Simulation summary

Task: estimate the r2SCAN result for a two-dimensional crystal of GeInSbTe₄ (remark: doubtful).
Answer: electron work function 4.32 eV

Task: estimate the r2SCAN result for orthorhombic LiSbWO₆ in Imma, orthorhombic.
Answer: calculated smallest direct gap 3.443 eV